| compound | space group | theory | remark | energy of formation [eV per atom] | expt. |
|---|---|---|---|---|---|
| CaMgAu2Si | I-4m2 | PBEsol+D3 | - | -0.58 | - |
| Sc6SiGe2Se3 | C2/m | hybrid DFT (HSE06) | - | -1.38 | - |
| lanthanum oxyiodide | P4/nmm | r2SCAN+D3(BJ) | - | -3.26 | - |
| LuP2O4Cl | P4/mmm | MACE-MPA-0 (machine-learned potential) | - | -1.68 | - |
| CaSn5Te6 | C2/m | DFT (PBEsol) | - | -0.50 | - |
| Rb2AuCuTe2 | P-6m2 | DFT (LDA) | doubtful: it includes the strain energy of another functional's geometry | -0.57 | - |
| Y2CuAg | Amm2 | PET-OMat-S (machine-learned potential) | - | -0.28 | - |
| TaGe | I4_1md | hybrid DFT (HSE06) | - | -0.06 | - |
| Ti6Sc2O | P-3m1 | DFT (LDA) | - | -0.68 | - |
| ordered MoGe0.2Si0.8 | P4/mmm | DFT (LDA) | doubtful: it includes the strain energy of another functional's geometry | -0.12 | - |
| ZrSiC2 | Pmn2_1 | DFT (PBEsol) | - | -0.21 | - |
| YScCSe | P-6m2 | hybrid DFT (HSE06) | - | -1.35 | - |
| Ni2In-type barium fluoride | - | RPA@r2SCAN | - | -4.03 | BaF2 (Fm-3m): formation enthalpy -286.9 kcal/mol (single crystal, 298 K) |
| TiTaWPt | F-43m | SCAN+rVV10 | - | -0.55 | - |
| SnP | R3m | PET-OMat-S (machine-learned potential) | doubtful: it includes the strain energy of another functional's geometry | 0.04 | - |
| Sn3SSeTe | P3m1 | DFT (LDA) | doubtful: it includes the strain energy of another functional's geometry | -0.40 | - |